First-principles data

formula & space group & functional & result \\
\hline
Ga3AlAs2Sb2 & P3m1 & SevenNet-0 (machine-learned potential) & volume 27 Å³/atom \\
ordered Mg$_{0.4}$Zn$_{0.6}$O & R3m & rigid-ion Morse (force field) & elastic constant C44 29.97 GPa; Poisson's ratio (Hill average) 0.385; longitudinal speed of sound in a polycrystal 6.364 km/s; transverse speed of sound in a polycrystal 2.753 km/s; elastic Debye temperature 406.3 K \\
NbLi$_{3}$Te$_{4}$ & P$\bar{4}$3m & DFT (PBEsol) & mean electron mass 1.23 m_e \\
Ga$_{3}$AsN$_{2}$ & P3m1 & PET-OMat-S (machine-learned potential) & volume 15 Å³/atom \\